Computed values

CH<sub>2</sub>NC(CH<sub>3</sub>)NC* + O* → CHNC(CH<sub>3</sub>)NC* + OH* on Ru(0001) by optB88-vdW//rev-vdW-DF2 (remark: the same calculation in rev-vdW-DF2 missed its lab check) → activation barrier with respect to the separately adsorbed reactants 1.34 eV
surface reaction TaH* + H* → Ta* + H<sub>2</sub>* on the Si-terminated TaSi<sub>2</sub>(10-12) surface by r2SCAN+rVV10//rev-vdW-DF2 (remark: the same calculation in rev-vdW-DF2 missed its lab check; the surface itself rearranges) → activation barrier with respect to the separately adsorbed reactants 1.29 eV
CCHCH<sub>2</sub>CHCCH<sub>2</sub>CH<sub>2</sub>CO* + O* → CCHCH<sub>2</sub>CHCCHCH<sub>2</sub>CO* + OH* on Ir(111) by optB88-vdW//rev-vdW-DF2 (remark: the same calculation in rev-vdW-DF2 missed its lab check) → activation barrier with respect to the separately adsorbed reactants 1.40 eV
MoOCl<sub>4</sub>* + Si* → MoOCl<sub>3</sub>* + SiCl* on Mo(321) by rev-vdW-DF2 (remark: this method missed its lab check; close to its periodic image, so may depend on the cell's size; only an estimate, as no saddle converged; further bonds break past the saddle) → activation barrier with respect to the separately adsorbed reactants 0.24 eV
the reaction Rh(C2H4)2(Cp)* + O* → Rh(cyclo[CCHCHCHCH])(C2H4)2* + OH* on Rh(111) by r2SCAN+rVV10//rev-vdW-DF2 (remark: the same calculation in rev-vdW-DF2 missed its lab check; the slab's lower magnetic state isn't used) → activation barrier with respect to the separately adsorbed reactants 1.24 eV
reaction of adsorbed AlCl with adsorbed H to give adsorbed Al and adsorbed HCl on the Al/Sc-terminated (111) surface of Al<sub>3</sub>Sc by rev-vdW-DF2 (remark: this method missed its lab check; only an estimate, as no saddle converged; the top lies below the separated reactants or products) → activation barrier with respect to the separately adsorbed reactants 1.71 eV
reaction Mo(N(CH3)2)4* + H* → Mo(N(CH3)2)3* + HN(CH3)2* on Si-terminated tetragonal MoSi2(112) by optB88-vdW//rev-vdW-DF2 (remark: the same calculation in rev-vdW-DF2 missed its lab check; the path may rise further; only an estimate, as no saddle converged) → activation barrier with respect to the separately adsorbed reactants 0.80 eV
Si<sub>3</sub>H<sub>8</sub>* + Cl* -> SiH<sub>3</sub>SiH<sub>2</sub>SiH<sub>2</sub>* + HCl* step on the Si-terminated CoSi<sub>2</sub>(111) slab by rev-vdW-DF2 (remark: this method missed its lab check; an adsorbed state has a lower form, perhaps behind a barrier; a lower path, on which other bonds change too, may exist; a lower minimum lies just before the saddle; DFT didn't follow the whole path) → activation barrier with respect to the separately adsorbed reactants 0.93 eV